First-principles data

formula; symmetry; system; functional; remark; result
ScCuCaTe₃; P2₁/m; CB electrons; r2SCAN with spin–orbit coupling; The undoped crystal's own electrons and holes change the coefficient by 10 μV/K or more up to 10¹⁸ per cm³ at 300 K, up to 10¹⁹ at 600 K and up to 10²⁰ at 900 K, and the second set's often at heavier doping and lower temperature too. Those values hang on the gap, and on giving electrons and holes the same relaxation time. r2SCAN usually makes a gap too narrow. HSE06 gives these bands a gap of 0.70 eV; "thermopower at room temperature for a doping level of 1e+18 cm⁻³ -456 μV/K; thermopower at room temperature for a doping level of 1e+19 cm⁻³ -272 μV/K; thermopower at room temperature for a doping level of 1e+20 cm⁻³ -92 μV/K; thermopower at room temperature for a doping level of 1e+21 cm⁻³ -22 μV/K"
ammonium beryllium phosphate (NH₄BePO₄); Pna2₁; holes in the valence band; HSE06 with spin–orbit coupling; -; "thermopower at room temperature for a doping level of 1e+18 cm⁻³ 684 μV/K; thermopower at room temperature for a doping level of 1e+19 cm⁻³ 486 μV/K; thermopower at room temperature for a doping level of 1e+20 cm⁻³ 291 μV/K; thermopower at room temperature for a doping level of 1e+21 cm⁻³ 120 μV/K"
MgAg₂CaF₆; P2₁/c; holes in the valence band; HSE06 with spin–orbit coupling; The holes are so heavy that they may hop rather than move in bands, which the calculation assumes; "thermopower at room temperature for a doping level of 1e+18 cm⁻³ 813 μV/K; thermopower at room temperature for a doping level of 1e+19 cm⁻³ 614 μV/K; thermopower at room temperature for a doping level of 1e+20 cm⁻³ 416 μV/K; thermopower at room temperature for a doping level of 1e+21 cm⁻³ 215 μV/K"
Tl6TeO12; R-3; holes; r2SCAN with spin–orbit coupling; "The undoped crystal's own electrons and holes change the coefficient by 10 μV/K or more up to 10²⁰ per cm³ at 300 K, up to 10²¹ at 600 K and up to 10²¹ at 900 K, and the second set's often at heavier doping and lower temperature too. Those values, of which some even have their sign reversed, hang on the gap, and on giving electrons and holes the same relaxation time. r2SCAN usually makes a gap too narrow. HSE06 gives these bands a gap of 0.81 eV; The holes are so heavy that they may hop rather than move in bands, which the calculation assumes"; "thermopower at room temperature for a doping level of 1e+18 cm⁻³ -128 μV/K; thermopower at room temperature for a doping level of 1e+19 cm⁻³ -114 μV/K; thermopower at room temperature for a doping level of 1e+20 cm⁻³ 239 μV/K; thermopower at room temperature for a doping level of 1e+21 cm⁻³ 182 μV/K"
witherite (barium carbonate); Pnma; CB electrons; HSE06 with spin–orbit coupling; -; "thermopower at room temperature for a doping level of 1e+18 cm⁻³ -481 μV/K; thermopower at room temperature for a doping level of 1e+19 cm⁻³ -285 μV/K; thermopower at room temperature for a doping level of 1e+20 cm⁻³ -113 μV/K; thermopower at room temperature for a doping level of 1e+21 cm⁻³ -30 μV/K"
MgPdTeO6; P-31c; holes; HSE06 with spin–orbit coupling; -; "thermopower at room temperature for a doping level of 1e+18 cm⁻³ 779 μV/K; thermopower at room temperature for a doping level of 1e+19 cm⁻³ 581 μV/K; thermopower at room temperature for a doping level of 1e+20 cm⁻³ 383 μV/K; thermopower at room temperature for a doping level of 1e+21 cm⁻³ 188 μV/K"
ordered ZnTe₀.₂Se₀.₈; I4̄m2; CB electrons; r2SCAN with spin–orbit coupling; -; "thermopower at room temperature for a doping level of 1e+18 cm⁻³ -230 μV/K; thermopower at room temperature for a doping level of 1e+19 cm⁻³ -80 μV/K; thermopower at room temperature for a doping level of 1e+20 cm⁻³ -23 μV/K"
ordered Sr₀.₂Ca₀.₈Se; C2/m; holes in the valence band; HSE06 with spin–orbit coupling; -; "thermopower at room temperature for a doping level of 1e+18 cm⁻³ 484 μV/K; thermopower at room temperature for a doping level of 1e+19 cm⁻³ 288 μV/K; thermopower at room temperature for a doping level of 1e+20 cm⁻³ 115 μV/K; thermopower at room temperature for a doping level of 1e+21 cm⁻³ 33 μV/K"
Ag2Bi2O2SeS; P4mm; holes; HSE06 with spin–orbit coupling; -; "thermopower at room temperature for a doping level of 1e+18 cm⁻³ 523 μV/K; thermopower at room temperature for a doping level of 1e+19 cm⁻³ 328 μV/K; thermopower at room temperature for a doping level of 1e+20 cm⁻³ 161 μV/K; thermopower at room temperature for a doping level of 1e+21 cm⁻³ 80 μV/K"
Ba₂PO₃N; Pnma; holes in the valence band; r2SCAN with spin–orbit coupling; -; "thermopower at room temperature for a doping level of 1e+18 cm⁻³ 644 μV/K; thermopower at room temperature for a doping level of 1e+19 cm⁻³ 446 μV/K; thermopower at room temperature for a doping level of 1e+20 cm⁻³ 253 μV/K; thermopower at room temperature for a doping level of 1e+21 cm⁻³ 88 μV/K"
lithium hypophosphite (LiH₂PO₂); C2/m; CB electrons; HSE06 with spin–orbit coupling; -; "thermopower at room temperature for a doping level of 1e+18 cm⁻³ -544 μV/K; thermopower at room temperature for a doping level of 1e+19 cm⁻³ -350 μV/K; thermopower at room temperature for a doping level of 1e+20 cm⁻³ -182 μV/K; thermopower at room temperature for a doping level of 1e+21 cm⁻³ -62 μV/K"
wolframite-type gallium tantalate; -; holes in the valence band; HSE06 with spin–orbit coupling; -; "thermopower at room temperature for a doping level of 1e+18 cm⁻³ 731 μV/K; thermopower at room temperature for a doping level of 1e+19 cm⁻³ 533 μV/K; thermopower at room temperature for a doping level of 1e+20 cm⁻³ 342 μV/K; thermopower at room temperature for a doping level of 1e+21 cm⁻³ 177 μV/K"
Bi2S3; C2/m; holes; HSE06 with spin–orbit coupling; -; "thermopower at room temperature for a doping level of 1e+18 cm⁻³ 501 μV/K; thermopower at room temperature for a doping level of 1e+19 cm⁻³ 304 μV/K; thermopower at room temperature for a doping level of 1e+20 cm⁻³ 127 μV/K; thermopower at room temperature for a doping level of 1e+21 cm⁻³ 39 μV/K"
GaLiSi₂O₆; C2/c; holes in the valence band; r2SCAN with spin–orbit coupling; -; "thermopower at room temperature for a doping level of 1e+18 cm⁻³ 730 μV/K; thermopower at room temperature for a doping level of 1e+19 cm⁻³ 532 μV/K; thermopower at room temperature for a doping level of 1e+20 cm⁻³ 335 μV/K; thermopower at room temperature for a doping level of 1e+21 cm⁻³ 144 μV/K"
AgInS2; Pna21; holes; HSE06 with spin–orbit coupling; -; "thermopower at room temperature for a doping level of 1e+18 cm⁻³ 531 μV/K; thermopower at room temperature for a doping level of 1e+19 cm⁻³ 338 μV/K; thermopower at room temperature for a doping level of 1e+20 cm⁻³ 179 μV/K; thermopower at room temperature for a doping level of 1e+21 cm⁻³ 71 μV/K"
Ag2HgGeO4; Fmm2; holes; r2SCAN with spin–orbit coupling; The undoped crystal's own electrons and holes change the coefficient by 10 μV/K or more up to 10²¹ per cm³ at 300 K, up to 10²¹ at 600 K and up to 10²¹ at 900 K, and the second set's often at heavier doping and lower temperature too. Those values, of which some even have their sign reversed, hang on the overlap, and on giving electrons and holes the same relaxation time. r2SCAN can close a real gap. HSE06 gives these bands a gap of 0.81 eV; "thermopower at room temperature for a doping level of 1e+18 cm⁻³ -19 μV/K; thermopower at room temperature for a doping level of 1e+19 cm⁻³ -16 μV/K; thermopower at room temperature for a doping level of 1e+20 cm⁻³ 18 μV/K; thermopower at room temperature for a doping level of 1e+21 cm⁻³ 87 μV/K"
Ca₃BO₃As; P6₃/mmc; holes in the valence band; HSE06 with spin–orbit coupling; -; "thermopower at room temperature for a doping level of 1e+18 cm⁻³ 553 μV/K; thermopower at room temperature for a doping level of 1e+19 cm⁻³ 360 μV/K; thermopower at room temperature for a doping level of 1e+20 cm⁻³ 200 μV/K; thermopower at room temperature for a doping level of 1e+21 cm⁻³ 114 μV/K"
weberite-type TaLa₃O₇; -; CB electrons; r2SCAN with spin–orbit coupling; -; "thermopower at room temperature for a doping level of 1e+18 cm⁻³ -679 μV/K; thermopower at room temperature for a doping level of 1e+19 cm⁻³ -481 μV/K; thermopower at room temperature for a doping level of 1e+20 cm⁻³ -282 μV/K; thermopower at room temperature for a doping level of 1e+21 cm⁻³ -87 μV/K"
Nb₆Mg₃O₁₁; P3̄m1; CB electrons; r2SCAN with spin–orbit coupling; The undoped crystal's own electrons and holes change the coefficient by 10 μV/K or more up to 10¹⁹ per cm³ at 600 K and up to 10²⁰ at 900 K, and the second set's often at heavier doping and lower temperature too. Those values hang on the gap, and on giving electrons and holes the same relaxation time. r2SCAN usually makes a gap too narrow. HSE06 gives these bands a gap of 1.20 eV; "thermopower at room temperature for a doping level of 1e+18 cm⁻³ -622 μV/K; thermopower at room temperature for a doping level of 1e+19 cm⁻³ -425 μV/K; thermopower at room temperature for a doping level of 1e+20 cm⁻³ -234 μV/K; thermopower at room temperature for a doping level of 1e+21 cm⁻³ -76 μV/K"
Mg2SnGeP4; I-4; holes; HSE06 with spin–orbit coupling; -; "thermopower at room temperature for a doping level of 1e+18 cm⁻³ 484 μV/K; thermopower at room temperature for a doping level of 1e+19 cm⁻³ 300 μV/K; thermopower at room temperature for a doping level of 1e+20 cm⁻³ 160 μV/K; thermopower at room temperature for a doping level of 1e+21 cm⁻³ 63 μV/K"
PrBi2O4I; P4/mmm; holes; r2SCAN with spin–orbit coupling; -; "thermopower at room temperature for a doping level of 1e+18 cm⁻³ 621 μV/K; thermopower at room temperature for a doping level of 1e+19 cm⁻³ 423 μV/K; thermopower at room temperature for a doping level of 1e+20 cm⁻³ 226 μV/K; thermopower at room temperature for a doping level of 1e+21 cm⁻³ 60 μV/K"
SnMgAg₂S₄; P4̄2m; CB electrons; HSE06 with spin–orbit coupling; -; "thermopower at room temperature for a doping level of 1e+18 cm⁻³ -308 μV/K; thermopower at room temperature for a doping level of 1e+19 cm⁻³ -135 μV/K; thermopower at room temperature for a doping level of 1e+20 cm⁻³ -58 μV/K"
barium magnesium disilicate (Ba₂MgSi₂O₇); P4̄2₁m; CB electrons; HSE06 with spin–orbit coupling; -; "thermopower at room temperature for a doping level of 1e+18 cm⁻³ -397 μV/K; thermopower at room temperature for a doping level of 1e+19 cm⁻³ -206 μV/K; thermopower at room temperature for a doping level of 1e+20 cm⁻³ -65 μV/K"
Ba3CaO4; Amm2; electrons; HSE06 with spin–orbit coupling; -; "thermopower at room temperature for a doping level of 1e+18 cm⁻³ -466 μV/K; thermopower at room temperature for a doping level of 1e+19 cm⁻³ -273 μV/K; thermopower at room temperature for a doping level of 1e+20 cm⁻³ -112 μV/K; thermopower at room temperature for a doping level of 1e+21 cm⁻³ -47 μV/K"